DFT results

RPBE on rescaled rev-vdW-DF2 geometries run on B_Nb in NbSi2(10-12) (Si-terminated, site depth 1.2 Å), off-site relaxation of B (remark: the same calculation in rev-vdW-DF2 missed its lab check on pure metals; metastable, as the impurity lies lower away from the site) finished: substitution energy (B taken from gaseous BH3 minus 3/2 H2, Nb returned to solid Nb) = 2.50 eV
PBE0-D3(BJ)//ωB97X-D3(BJ) run on gaseous SiBr4, name: silicon tetrabromide finished: vertical ionization energy = 10.30 eV, adiabatic ionization energy = 10.13 eV
r²SCAN ΔSCF on r²SCAN+rVV10 geometries run on clean (-111)-oriented monoclinic HfO2 surface, Cl atom (bonded to Zr, and to 2 Hf of the surface) of intact adsorbed ZrCl4, adsorbed at a surface density of 0.76 × 10¹⁴ per cm² (remark: its lab check passed, but had no case like this; partly dissociated, with a bond stretched by over 18%) finished: core-level Cl 2p3/2 binding energy (from the vacuum level of the adsorbate-free surface, calibrated to one measured line) = 203.76 eV
DFT-r2SCAN run on amorphous InGaZnO4 (cooled at 3 K/ps), O atom (neighbours Ga at 1.90 Å (which has 3 O), Zn at 1.97 Å (4 O), In at 2.14 Å (5 O); 1.94 Å from the defect) at an O vacancy holding one H (charge -1; as H on metal; the missing O was bonded to 3 Ga; nearest metals Ga at 1.9 Å, Ga at 2.4 Å, Ga at 2.5 Å, Ga at 2.7 Å and Zn at 3.4 Å) (remark: not checked against measurements; a learned potential made the glass; it may ionize in a larger cell; metals trap two of the electrons, and in HSE06 such forms are almost never as stable as charge +1; without the cell's charged background, about 0.2 eV higher per unit of positive charge; with the core hole its sign may differ) finished: initial-state O 1s binding-energy shift (relative to its element's mean in the defect-free film) = -0.46 eV, initial-state O 1s binding-energy shift (relative to the same atom without the defect) = -0.64 eV
ωB97M-V/SMD//B3LYP-D4 with 12 explicit outer waters and a learned potential's vibrations run on the aqueous conversion of [Hf(C5H7O2)(OH)(H2O)4]²⁺ (capped trigonal prismatic, singlet, ligand bound by 2 carbonyl O) to [Hf(C5H7O2)(OH)(H2O)5]²⁺ (dodecahedral, singlet, ligand bound by 2 carbonyl O), balanced by liquid water; ligand, in any protonation state: acetylacetonate (remark: not checked against measurements; unsure by about 10 kJ/mol) finished: standard Gibbs energy change at 25 °C = 6.0 kJ/mol
rev-vdW-DF2 run on substitutional Co at a site 2.2 Å below the Ta(110) surface (remark: its moment differs between functionals, so its structure may too) finished: change in the slab's magnetic moment = 0.2 μB
RPBE//rev-vdW-DF2 run on bond scission of adsorbed MoN(CO)2 that gives Mo(CO)2* and N* on molybdenum (110) finished: activation barrier from the adsorbed reactant = 0.79 eV
DFT-HSE06 run on 4H-silicon carbide, vacancy–fluorine complex (V(Si)–F(C)), 4H polytype, charge -2, spin 1/2, on the hexagonal site of Si and the quasi-cubic site of C, about C1 symmetry, nucleus: Si with 4 C at 1.84 to 1.89 Å, 1.84 Å from the atom with the most spin (remark: the isotropic part lacks core polarization) finished: principal ²⁹Si hyperfine value (smallest in size) = 30.7 MHz, principal ²⁹Si hyperfine value (middle in size) = 31.3 MHz, principal ²⁹Si hyperfine value (largest in size) = 33.5 MHz
r²SCAN+rVV10 run on free-standing ZrO2 slab (parent phase: antipolar orthorhombic Pbca, orientation: (211), cation layers: 2), 10.1 x 5.3 x 5.1 Å reference cell for hkl, uncovered surfaces (remark: the same calculation in HSE06 missed its lab check; it may have no barrier to the lower form; only metastable; the k-mesh can miss a band edge) finished: ionisation energy (from the bulk band edge, mean of both faces) = 7.30 eV
r²SCAN+rVV10//PBE0-D3(BJ) run on gas-phase reaction Al(Me-amd)Cl2 → Al(CH3)Cl2 + CH3NCNCH3, Me-amd: N,N'-dimethylacetamidinate (remark: not checked against measurements) finished: reaction enthalpy at 298 K = 281.2 kJ/mol
optB88-vdW//rev-vdW-DF2 run on reaction cyclo[CH(CH(CH3)2)CH2CH2CH(CH3)CH2CH2]* → cyclo[C(CH(CH3)2)CH2CH2CH(CH3)CH2CH2]* + H* on Ru(0001) (remark: not checked against measurements) finished: reaction energy (each species adsorbed separately) = 0.36 eV
BEEF-vdW on rescaled rev-vdW-DF2 geometries run on Ga_Ni in NiAl(110) (Al/Ni-terminated, site depth 0.2 Å), off-site relaxation of Ga (remark: the same calculation in rev-vdW-DF2 missed its lab check on pure metals) finished: substitution energy (Ga taken from gaseous GaH3 minus 3/2 H2, Ni returned to ferromagnetic solid Ni) = -1.05 eV, segregation energy (from the like site 4.2 Å deep, negative if this site is favored) = -1.63 eV
DFT (LDA) run on perovskite SrTiO3 with 1 Sr replaced by Ba in a supercell of 4 formula units, (111) film clamped to the lattice of SrRuO3, space group Pm, pseudocubic axes a ≤ b ≤ c (remark: not checked against measurements; for one orientation of the dopants; its symmetry isn't settled) finished: lattice constant a = 3.870 Å, lattice constant b = 3.874 Å, lattice constant c = 3.874 Å, volume per formula unit = 58.07 Å³, mean bond angle at the anions that join octahedra = 176.4 degrees, largest deviation of a cell angle from 90° = 0.3 degrees
RPBE + transition-state theory with a kT/h prefactor run on near-interface regular Si–O bond, a-ZrO2 on a-SiO2, 1.4 Å into the amorphous SiO2 from interface 1, total charge 0, reaction: Si-O + H2 → Si-H + H-O (remark: one path at one site in one model; not checked against measurements) finished: log10 of the zero-point-corrected forward rate per second (at 125 °C) = -37.3, log10 of the zero-point-corrected forward rate per second (at 400 °C) = -16.5
ωB97M-V//ωB97X-D3(BJ) run on gaseous Pb(OH)4, name: tetrahydroxolead finished: O 2p share of the orbital emptied by vertical ionization = 97 %, root-mean-square radius of the orbital emptied by vertical ionization = 2.2 Å
DFT-PBEsol run on polar orthorhombic (Pca21) HfO2 with Ti on 25% of the cation sites, stress-free, one quasi-random Hf24Ti8O64 cell, uniform polarization reversal with oxygen crossing the cation planes, through Pbcm (remark: not checked against measurements) finished: switching barrier = 118.5 meV per formula unit, energy of the reversed state relative to the start, with the dopants left in place = -2.2 meV per formula unit, spontaneous polarization (half the charge switched along c) = 70.4 μC/cm²